BLYP run on Ru3WO8 [Immm] finished: near-Fermi-level density of states (DOS, window half-width ≈ 0.4 eV) = 0.491 states/eV per atom